Simulation summary

crystal & functional & remark & ΔE$_{diss}$(0 K) [eV] \\
\hline
gas-phase dissociation GaMe(OEt) → Ga(OEt) + CH3 & ωB97M-V//ωB97X-D3(BJ) & not checked against measurements & 0.85 \\
F atom loss from gaseous RuF2Cl2 to form RuFCl2 & r²SCAN-D4//ωB97X-D3(BJ) & not checked against measurements; a ground state's spin is unsure & 3.40 \\
gas-phase dissociation SiH2(NMe2) → SiH(NMe2) + H & B2GP-PLYP-D3(BJ)//ωB97X-D3(BJ) & not checked against measurements & 2.13 \\
gas-phase dissociation Hf(NH2)(NMe2) → Hf(NH2) + NMe2 & CCSD(T)//ωB97X-D3(BJ) & not checked against measurements & 4.04 \\
the gas-phase dissociation RhH(CO) → RhH + CO & ωB97M-V//ωB97X-D3(BJ) & not checked against measurements & 1.80 \\
gas-phase bond fission of GeHCl$_2$ yielding GeCl$_2$ + H & ωB97M-V//ωB97X-D3(BJ) & not checked against measurements & 1.23 \\
the gas-phase dissociation Zr(SiCl3)Cl3 → Zr(SiCl3)Cl2 + Cl & ωB97M-V//ωB97X-D3(BJ) & not checked against measurements & 4.48 \\
gas-phase dissociation GaH3(NMe3) → GaH2(NMe3) + H & r²SCAN-D4//ωB97X-D3(BJ) & not checked against measurements & 3.45 \\